Within TASK, Si substituting for C close to the interface between SiO₂ and 4H-SiC(112̄0) (2.0 Å into the 4H-SiC from interface 2, at a site bonded to 4 Si) (remark: one site in one model; includes a wider rearrangement of the stack; not converged with the cell's size; its depth differs with its charge; the same calculation in HSE06 missed its lab check) is found to have a Fermi level above the 4H-SiC VBM at which charge states +2 and 0 have equal formation energy of 0.41 eV.